compound & space group & case & functional & remark & result \\
\hline
(001) La$_3$NPBi surface & P2$_1$/m, monoclinic & 9.3-Å-thick slab & DFT-PBEsol & - & D(E) averaged from about 0.2 eV below to about 0.2 eV above E$_F$ 0.205 states/eV per atom \\
(10$\bar{1}$1) Ru$_4$Rh surface & P$\bar{3}$m1, trigonal & 9.3-Å-thick slab & DFT-PBEsol & - & D(E) averaged from about 0.2 eV below to about 0.2 eV above E$_F$ 1.287 states/eV per atom \\
InBi & P4/nmm, tetragonal & - & DFT-HSE06 & - & calculated band gap 0.00 eV \\
Hf$_3$RuPd$_2$ & P4/mmm, tetragonal & - & PET-OMat-S (machine-learned potential) & - & C44 45.56 GPa; isotropic Poisson ratio (VRH) 0.374; polycrystalline longitudinal sound velocity 4.072 km/s; transverse sound velocity v$_t$ of the polycrystalline aggregate 1.828 km/s; θ$_D$ from the mean sound velocity 234.5 K \\
TlGe3SbTe5 & Cm & Bi substituting for Te (site 3 of 5), 1 in 15 & r²SCAN+SOC & doubtful: it includes the strain energy of another functional's geometry & ΔE$_{sub}$ 0.93 eV \\
Co$_2$Pd$_2$Ni$_3$ & R3m, rhombohedral & - & DFT-PBEsol & - & magnetic moment 0.86 μ_B/atom \\
(100) PdAu surface & Pmma, orthorhombic & 4.7-Å-thick slab & DFT-HSE06 & doubtful: the k-mesh, or the interpolation on it, may be too coarse & vacuum work function 5.35 eV \\
Ag$_5$CuAu & P2/m, monoclinic & - & PET-OMat-S (machine-learned potential) & - & E$_{form}$ 0.00 eV atom⁻¹ \\